In/Sb co-substituted anatase TiO2 with 1 In and 1 Sb on the Ti sublattice per 16 f.u., most stable configuration found, fully relaxed cell, P1 symmetry, ideal anatase axes with a ≤ b by GGA-PBEsol (remark: the same calculation in PBEsol on the r2SCAN+rVV10 structure missed its lab check) => clamped-ion permittivity ε∞,a 6.37, optical dielectric constant along the b axis 6.27, ε∞ along c 5.90
BaTiO3–BaSnO3 perovskite superlattice with (111) orientation, cation planes per layer: 3 and 1 alternating, stress: 0, space group: C2, axes: pseudocubic, a ≤ b ≤ c by PBEsol on r2SCAN+rVV10 geometries (remark: this method missed its lab check) => clamped-ion permittivity ε∞,a 5.88, optical dielectric constant along the b axis 5.74, ε∞ along c 5.74